Calculated properties

Calculations on Au1 Fe1 Pt6 in I4/mmm (on the lattice of FePt6Cu) with DFT (PBEsol) yield a magnetic moment of 0.00 μB per atom.

Calculations on Ag1 Cd1 Y1 in C2/m with AM05 yield a DOS within ~0.2 eV of E_F of 0.619 states/eV per atom.

Calculations on Al6 Co4 Ni1 Rh1 in Imm2 (+1% uniaxial strain along [001]) with HSE12s yield a theoretical band gap E_g of 0.00 eV.

With DFT (PBEsol), we obtain for B1 N4 Sc1 Y2 in I-4m2 a ΔE_f of -0.97 eV/atom.

Calculations on SbPS in P4/nmm with rVV10 yield a lowest ω_opt(Γ) (< 0 if imaginary) of -338.0 1/cm.

Calculations on Pb2HfTiO6 in P4/mmm with MACE-MPA-0 (machine-learned potential) yield an atomic volume of 13.5 Å³/atom.

Calculations on C3 Y4 in R-3m (at 4 GPa) with r2SCAN meta-GGA yield a DOS within ~0.2 eV of E_F of 0.587 states/eV per atom.

Calculations on HfPt2Se6 in C2/m with PBE0 yield a theoretical direct gap E_g,dir of 2.108 eV.

With HSE06 hybrid DFT, we obtain for As1 C2 Cu1 Mn4 in P-6m2 (on the lattice of Mn4AuC2As) a theoretical band gap E_g of 0.00 eV.

Calculations on Cd2 Pb2 S3 Te1 in Amm2 with PET-MAD-S 1.6 (machine-learned potential) yield an atomic volume of 30.6 Å³/atom.

Calculations on Ag1 Ge1 In1 Te4 Zn1 in I-4 with HSE06 hybrid DFT yield a theoretical band gap E_g of 1.04 eV.

With DFT (PBEsol), we obtain for Au2 S2 Se1 Si1 in Imm2 an atomic volume of 21.6 Å³/atom.